DFT results

(2×1)-reconstructed Si(100) surface with each dimer atom capped by one F, Zr atom (bonded to 4 Cl, and to 2 F of the surface) of intact adsorbed ZrCl4, adsorbate coverage of 0.85 per nm² by r2SCAN+rVV10 (remark: at best metastable, as a reacted form is lower) => shortest Zr–Cl bond length 2.32 angstrom, length of the longest zirconium–chlorine bond 2.36 angstrom, length of the shortest bond from zirconium to surface fluorine 2.65 angstrom, maximum Zr–F bond distance to the substrate 2.68 angstrom, z coordinate relative to the highest non-hydrogen atom of the slab without adsorbate 1.5 angstrom